Ba2CuO3 in Immm | DFT-r2SCAN | mean atomic volume: 17.0 A^3/atom
HfZr3O8 in I-42m, neutral O vacancy, site 8i at 0.25 0.25 0.85, O-rich | DFT-r2SCAN | formation energy E$_{f}$: 6.21 eV
Zr$_{2}$CBi$_{2}$ in No. 166 | r2SCAN+rVV10 | formation energy: -0.68 eV per atom
α-BeO, Be-site Mg (Mg$_{Be}$), defect formation energy minimized over growth conditions | r2SCAN with HSE06 band edges (remark: further charges may be stable) | defect formation energy E^f for a mid-gap Fermi level: 1.33 eV
In$_{2}$Cu$_{2}$PdNiZr$_{2}$(101) surface in No. 115, outermost layer 2 Cu, subsurface 2 Zr | DFT-r2SCAN | vacuum work function: 4.34 eV
Al$_{2}$K$_{3}$As$_{3}$ in No. 11, K-site Pr (Pr$_{K}$), site 2e, (x, y, z) = (0.03, 0.25, 0.15), μ limit with the lowest defect E$_{form}$ | r2SCAN+rVV10 with HSE06 band edges (remark: further charges may be stable) | defect formation energy E^f for a mid-gap Fermi level: 2.04 eV
NbTi$_{7}$N$_{8}$ in No. 225, neutral vacant N site (Va$_{N}$), Wyckoff 24e, x = 0.25, y = 0, z = 0, nitrogen-rich growth conditions | DFT-r2SCAN | formation energy of the unrelaxed defect: 2.95 eV | net moment change: 0.0 μ_B
SrSbS$_{2}$F in No. 2, Sr-on-Sb antisite defect (Sr$_{Sb}$), 2i site, fractional coordinates 0.27, 0.6, 0.63, growth regime where this defect forms most readily | r2SCAN+rVV10 with HSE06 band edges | defect formation energy E^f for a mid-gap Fermi level: 0.68 eV
BiMg2VO6 in Cmcm, (221) surface, ending in half a plane of O over half a plane of O and O, from the bulk band edges | DFT-HSE06 | ionisation energy: 7.93 eV
AlAs, vacancy-mediated Sn diffusion on the Al sublattice, q=-2 | DFT-HSE06 | 3D migration barrier: 1.96 eV | highest transition state energy for dopant hopping: 1.83 eV
VAlLa$_{3}$S$_{7}$(10$\bar{1}$0) surface in No. 173, outermost layer S, subsurface S and La | DFT-r2SCAN | depth of empty surface states below the conduction band minimum: 0.19 eV | isotropic part of the surface stress tensor (positive for tension): 1.0 N/m
Pd$_{9}$Mg$_{2}$Nd in No. 123, neutral vacant Pd site (Va$_{Pd}$), Wyckoff position 1c at (0.5, 0.5, 0), Pd-rich limit | DFT-r2SCAN | formation energy E$_{f}$: 1.02 eV